hydrogenated a-SiCN containing 39 atom % H (Si36N22C28H54 supercell), reaction Si-C + HF → Si-F + H-C of one molecule with one Si-C bond, at one 1.85 Å bond picked as typical, with the attacked Si bonded to 1 H, 1 N and 2 C, and the leaving C to 1 H and 3 Si at angles of 106°, 110° and 116° to the bond, at the transition state
functional: r²SCAN+rVV10
remark: the glass is a bond-switching model
imaginary frequency ν‡ with the rest of the glass network frozen: 325 cm-1
r(Si_attacked–C_leaving): 2.04 Å
interatomic distance from the attacked Si center to the F of the reacting molecule: 1.94 Å
separation between the incoming molecule's F and the transferred H: 1.39 Å
internuclear distance r from the migrating H to the leaving-group C: 1.24 Å

amorphous phosphosilicate with a 1:8 phosphorus-to-silicon atom ratio (represented by Si32P4O74), reaction P=O + NH3 → P(NH2)-OH of one molecule with one P=O bond, at one 1.46 Å bond picked as typical, with the attacked P bonded to O at 1.46, O at 1.55, O at 1.57 and O at 1.57 Å, and the double bond's O to 1 P, at the transition state
functional: r²SCAN+rVV10
remark: the glass is a bond-switching model
imaginary frequency ν‡ with the rest of the glass network frozen: 1126 cm-1
distance from the attacked P to the double bond's O: 1.56 Å
interatomic distance from the attacked P center to the N of the reacting molecule: 1.91 Å
separation between the incoming molecule's N and the transferred H: 1.38 Å
distance from the double bond's O to the transferred H: 1.15 Å

Si42C10O64 model of amorphous silicon oxycarbide containing 9 at.% carbon and no hydrogen, reaction Si-O + H2 → Si-H + H-O of one molecule with one Si-O bond, at one 1.68 Å bond picked for a low product, with the attacked Si bonded to 3 O and 1 C, and the leaving O to 2 Si at an angle of 125° to the bond, at the transition state
functional: r²SCAN+rVV10
remark: the glass is a bond-switching model
imaginary frequency ν‡ with the rest of the glass network frozen: 1035 cm-1
r(Si_attacked–O_leaving): 1.98 Å
internuclear distance r between the target silicon and the molecule's hydrogen atom that attacks it: 1.70 Å
H···H distance (attacking atom of the molecule to transferred atom): 0.96 Å
internuclear distance r from the migrating H to the leaving-group O: 1.27 Å

amorphous Si40O70 (SiOₓ, x = 1.75), reaction Si-O + HF → Si-F + H-O of one molecule with one Si-O bond, at one 1.65 Å bond picked for a low transition state, with the attacked Si bonded to 3 O and 1 Si, and the leaving O to 2 Si at an angle of 135° to the bond, at the transition state
functional: r²SCAN+rVV10
remark: the glass is a bond-switching model
imaginary frequency ν‡ with the rest of the glass network frozen: 540 cm-1
r(Si_attacked–O_leaving): 1.81 Å
interatomic distance from the attacked Si center to the F of the reacting molecule: 2.03 Å
separation between the incoming molecule's F and the transferred H: 1.26 Å
internuclear distance r from the migrating H to the leaving-group O: 1.13 Å

hydrogenated a-SiCN containing 21 atom % H (Si46N32C26H28 supercell), reaction Si-C + H2O → Si-OH + H-C of one molecule with one Si-C bond, at one 1.92 Å bond picked as typical, with the attacked Si bonded to 1 H, 1 N and 2 C, and the leaving C to 4 Si at angles of 97°, 111° and 119° to the bond, at the transition state
functional: r²SCAN+rVV10
remark: the glass is a bond-switching model
imaginary frequency ν‡ with the rest of the glass network frozen: 1305 cm-1
r(Si_attacked–C_leaving): 2.35 Å
interatomic distance from the attacked Si center to the O of the reacting molecule: 1.78 Å
separation between the incoming molecule's O and the transferred H: 1.23 Å
internuclear distance r from the migrating H to the leaving-group C: 1.43 Å

amorphous Hf2Si2O5N2, reaction Si-O + H2O → Si-OH + H-O of one molecule with one Si-O bond, at one 1.59 Å bond picked as typical, with the attacked Si bonded to 4 O, and the leaving O to 1 Si and 1 Hf at an angle of 129° to the bond, at the transition state
functional: r²SCAN+rVV10
remark: a learned potential made the glass; the attacked bond doesn't fully break
imaginary frequency ν‡ with the rest of the glass network frozen: 849 cm-1
r(Si_attacked–O_leaving): 1.72 Å
interatomic distance from the attacked Si center to the O of the reacting molecule: 1.87 Å
separation between the incoming molecule's O and the transferred H: 1.27 Å
internuclear distance r from the migrating H to the leaving-group O: 1.15 Å

amorphous BN with sp² bonding, reaction B-N + H2 → B-H + H-N of one molecule with one B-N bond, at one 1.51 Å bond picked for a low transition state and for a low product, with the attacked B bonded to 3 N, and the leaving N to 3 B at angles of 105° and 135° to the bond, at the transition state
functional: r²SCAN+rVV10
remark: the glass is a bond-switching model; the highest of 3 saddles
imaginary frequency ν‡ with the rest of the glass network frozen: 64 cm-1
r(B_attacked–N_leaving): 2.48 Å
internuclear distance r between the target boron and the molecule's hydrogen atom that attacks it: 1.52 Å
H···H distance (attacking atom of the molecule to transferred atom): 0.80 Å
internuclear distance r from the migrating H to the leaving-group N: 2.69 Å

amorphous LaAlO3 network, reaction La-O + NH3 → La-NH2 + H-O of one molecule with one La-O bond, at one 2.37 Å bond picked for a low product, with the attacked La bonded to 6 O, and the leaving O to 4 La at angles of 96°, 115° and 138° to the bond, at the transition state
functional: r²SCAN+rVV10
remark: a learned potential made the glass; other bonds change too; the attacked bond doesn't fully break
imaginary frequency ν‡ with the rest of the glass network frozen: 1349 cm-1
r(La_attacked–O_leaving): 2.39 Å
interatomic distance from the attacked La center to the N of the reacting molecule: 2.94 Å
separation between the incoming molecule's N and the transferred H: 1.36 Å
internuclear distance r from the migrating H to the leaving-group O: 1.28 Å